First-principles data

Task: estimate the r2SCAN with HSE06 band edges result for Sb substituting for S (SbS) in cubic ZnS (under the most favorable growth conditions for the defect).
Answer: defect formation enthalpy with the Fermi energy at midgap 1.70 eV

Q: What does r2SCAN+rVV10 with HSE06 band edges give for Se vacancy in AgCuCdSnSe4 [I-4] (in the growth that favours it most) (remark: further charges may be stable)?
A: The defect formation enthalpy with the Fermi energy at midgap is 1.68 eV.

Task: estimate the r2SCAN+rVV10 with HSE06 band edges result for N substituting for Te (NTe) in AgInTeSe [Cc, #9] (under the most favorable growth conditions for the defect).
Answer: defect formation enthalpy with the Fermi energy at midgap 3.38 eV

Q: What does r2SCAN with HSE06 band edges give for Mg substituting for Ga (MgGa) in Zn2GaPN4 [I-4, #82] (atomic chemical potentials pinned by the products of host decomposition) (remark: further charges may be stable)?
A: The defect formation enthalpy with the Fermi energy at midgap is 0.96 eV.

Task: estimate the r2SCAN with HSE06 band edges result for C substituting for O (CO) in Ba3SiO5 [I4/mcm, #140] (16l site at (0.13, 0.63, 0.34), under the defect's most favorable growth conditions) (remark: further charges may be stable).
Answer: defect formation enthalpy with the Fermi energy at midgap 3.26 eV

Task: estimate the r2SCAN with HSE06 band edges result for a Sr-site vacancy (VSr) in Sr2NdTaO6 [P21/c, #14] (under the most favorable growth conditions for the defect).
Answer: defect formation enthalpy with the Fermi energy at midgap 0.73 eV

Q: What does r2SCAN with HSE06 band edges give for an interstitial H atom (H_i) in antifluorite Na2S [Fm-3m, #225] (under the most favorable growth conditions for the defect)?
A: The defect formation enthalpy with the Fermi energy at midgap is 1.48 eV.

Task: estimate the r2SCAN with HSE06 band edges result for F substituting for O (FO) in double perovskite Ca3WO6 (4e site at (0.26, 0.73, 0.43), most favorable growth conditions for the defect) (remark: further charges may be stable).
Answer: defect formation enthalpy with the Fermi energy at midgap -0.69 eV